{"compound": "reaction Ir(EtCp)(chd)* → Ir(EtCp)* + chd* on Ir(111) precovered with 5.6 NH per nm²", "system": "1.61 nm² cell, chd: 1,3-cyclohexadiene", "method": "r2SCAN+rVV10//rev-vdW-DF2", "remark": "the same calculation in rev-vdW-DF2 missed its lab check on clean surfaces' barriers; the surface itself rearranges; counts from the reactant's rearranged layer; the top may be too high, as its layer is in a higher form than the reactant's; the search may have missed a lower arrangement of the layer; DFT didn't follow the whole path", "ETS − E(gas-phase reactant) [eV]": 1.37}
{"compound": "reaction Rh(C2H4)2(acac)* → Rh(CH3C(O)CHC(CH2)O)(C2H4)2* + H* on Rh(111) precovered with 1.3 acac per nm²", "system": "1.57 nm² cell, acac: acetylacetonate", "method": "optB88-vdW//rev-vdW-DF2", "remark": "the same calculation in rev-vdW-DF2 missed its lab check on clean surfaces' barriers; any barrier to entering the layer is left out", "ETS − E(gas-phase reactant) [eV]": -1.79}
{"compound": "Al(CH₃)I₂* → Al(CH₃)I* + I* on Mo(110)", "method": "RPBE//rev-vdW-DF2", "ETS − E(gas-phase reactant) [eV]": -2.59}
{"compound": "reaction Ru(cymene)(chd)* → Ru(chd)* + cymene* on Ru(0001) precovered with 5.0 H per nm²", "system": "1.59 nm² cell, chd: 1,3-cyclohexadiene, cymene: p-cymene", "method": "RPBE//rev-vdW-DF2", "remark": "the search may have missed a lower arrangement of the layer; any barrier to entering the layer is left out; DFT didn't follow the whole path", "ETS − E(gas-phase reactant) [eV]": 2.20}